r²SCAN run on Ge [Fd3̄m, #227], S substituting for Ge at the Lomer dislocation, Burgers vector 1/2⟨110⟩, line along ⟨110⟩, glide plane (001), core structure: 5/7 ring, one defect per 16.1 Å of line (remark: the crystal between the cell's cores is strongly sheared) finished: shortest bond length of S at the dislocation core in the +2 charge state = 2.38 Å, Löwdin charge on S at the dislocation core in charge state +2 = 0.01 e, distance of the lowest-energy site from the dislocation core centre, charge state +2 = 4.5 Å, excess Voronoi volume of its most stable site in the clean dislocation core, for charge state +2 = -10.7 %